rev-vdW-DF2//r2SCAN+rVV10 run on β-Si3N4(0001) with 6.0 × 10¹⁴ cm⁻² OH and 6.0 × 10¹⁴ cm⁻² NH, reaction N-H* + Hf(NO3)4 → N-Hf(NO3)3* + HNO3, 1.50 nm² cell (remark: r2SCAN+rVV10 missed its lab check on barriers; includes a surface proton's move; other bonds change too; the slab has a lower form) finished: surface reaction barrier starting from the adsorbed state = 2.08 eV